Simulation summary

rhombohedral SiCl3 [R-3, no. 148], shear strain of +2.25% between the [1-100] and [11-20] directions
functional: rev-vdW-DF2
remark: doubtful
direction-averaged hole mass m_h (harmonic mean): 2.379 m₀

2H delafossite YCuO2, under biaxial strain of -1.2% in the (10-10) plane
functional: evGW0@r2SCAN
calculated smallest direct gap: 3.869 eV

rhombohedral NaCl [R3m, no. 160], under biaxial strain of -1.5% in the (11-20) plane
functional: GGA-PBEsol
calculated band gap: 4.76 eV
measured: unstrained NaCl (Fm-3m): band gap = 9.1 eV

brookite TiO2, under biaxial strain of +1.5% in the (001) plane
functional: r2SCAN meta-GGA
effective mass of electrons: 1.51 m₀
measured: unstrained TiO2 (anatase, I41/amd): electron mass = 1 m_e (single crystal)

cubic YGaO3 [Pm-3m, no. 221]
functional: GGA-PBEsol
calculated smallest direct gap: 3.429 eV

orthorhombic Mn2SeTe [Pmmn, no. 59]
functional: r2SCAN meta-GGA
remark: not the ground state
mean atomic volume: 22.9 Å³ per atom

tetragonal MgAu2CoC [P4/mmm, no. 123]
functional: GGA-PBEsol
near-Fermi-level density of states (DOS, window half-width ≈ 0.2 eV): 0.621 states/eV per atom
spin polarization near the Fermi level: -34.99 %
Hill shear modulus: 32.40 GPa
Hill-averaged Young's modulus: 90.71 GPa
c11: 249.0 GPa
c12: 97.75 GPa

Rb2MgF2I2 [I4/mmm]
functional: HSE06 hybrid DFT
calculated band gap: 4.60 eV

monoclinic CrTa4NbSi6 [P2/m, no. 10]
functional: DFT-LDA
remark: doubtful: it includes the strain energy of another functional's geometry
E_form: 0.00 eV/atom

monoclinic NbRu4Mo [C2/m, no. 12]
functional: GGA-PBEsol
lowest optical phonon frequency at Γ (imaginary shown as negative): -103.5 cm^-1

tetragonal CaAg6Si2 [P4/mmm, no. 123]
functional: GGA-PBEsol
remark: doubtful
transverse sound velocity v_t of the polycrystalline aggregate: 2.202 km s⁻¹
Debye temperature derived from elastic moduli: 281.0 K

cubic Ni2AgS4 [Fd-3m, no. 227]
functional: r2SCAN meta-GGA
calculated band gap: 0.00 eV